First-principles data

r²SCAN predicts that Tl2HgSnS4 [I-42m, No. 121] has an ion-clamped dielectric constant of 7.61.
r2SCANh gives BaZnO2 [P3121, No. 152] an ion-clamped dielectric constant of 3.68, a lowest zone-center optical phonon frequency of 77 cm^-1 and a highest phonon frequency at Γ with the non-analytical term correction of 641 cm^-1.
HSE06, on the structure from r2SCAN+U predicts that ZnCoSi2O6 [C2/c, No. 15] has an ion-clamped dielectric constant of 3.01.
PBE0 predicts that K2B4O7 [P-1, No. 2] has an ion-clamped dielectric constant of 2.31, a lowest zone-center optical phonon frequency of 51 cm^-1 and a highest phonon frequency at Γ with the non-analytical term correction of 1472 cm^-1.
r2SCANh gives Sr6YAl(BO3)6 [R-3, No. 148] an ion-clamped dielectric constant of 2.94, a lowest zone-center optical phonon frequency of 97 cm^-1 and a highest phonon frequency at Γ with the non-analytical term correction of 1374 cm^-1.
r²SCAN gives Ag2ZnSiS4 [Pc] an ion-clamped dielectric constant of 5.85.
r2SCANh predicts that 1:2 ordered perovskite Ba3MgNb2O9 has an ion-clamped dielectric constant of 4.29, a lowest zone-center optical phonon frequency of 101 cm^-1 and a highest phonon frequency at Γ with the non-analytical term correction of 805 cm^-1.
PBEsol+U, on the structure from r2SCAN+U gives Sr5Mn5O13 [P4/m, No. 83] an ion-clamped dielectric constant of 7.51.
r²SCAN gives Na2Ge(OH)6 [P-3, No. 147] an ion-clamped dielectric constant of 2.43, a lowest zone-center optical phonon frequency of 122 cm^-1, a highest phonon frequency at Γ with the non-analytical term correction of 3730 cm^-1 and an out-of-plane static relative permittivity ε_r of 7.34.
HSE06+D3 predicts that Ga2GeTe [I-42d] has an ion-clamped dielectric constant of 12.28, a lowest zone-center optical phonon frequency of 58 cm^-1 and a highest phonon frequency at Γ with the non-analytical term correction of 312 cm^-1.
HSE06, on the structure from r2SCAN+U predicts that Ba3Mo2O7 [I4/mmm] has an ion-clamped dielectric constant of 5.90.
HSE06, on the structure from r2SCAN gives Ca3Fe2Zr2SiO12 [I41/acd, No. 142] an ion-clamped dielectric constant of 3.76.
HSE06 predicts that KBrO4 [I41/a, No. 88] has an ion-clamped dielectric constant of 2.24, a lowest zone-center optical phonon frequency of 69 cm^-1 and a highest phonon frequency at Γ with the non-analytical term correction of 964 cm^-1.
r2SCANh predicts that Ca3Ga2Ge3O12 [Ia-3d, No. 230] has an ion-clamped dielectric constant of 3.36, a lowest zone-center optical phonon frequency of 118 cm^-1 and a highest phonon frequency at Γ with the non-analytical term correction of 846 cm^-1.
r²SCAN gives Nb2Sb24O41 [P222] an ion-clamped dielectric constant of 5.53, a lowest zone-center optical phonon frequency of -142 cm^-1 and a highest phonon frequency at Γ with the non-analytical term correction of 806 cm^-1.
r2SCANh gives Ba2Sn3O8 [C2/m, No. 12] an ion-clamped dielectric constant of 3.40, a lowest zone-center optical phonon frequency of 95 cm^-1 and a highest phonon frequency at Γ with the non-analytical term correction of 647 cm^-1.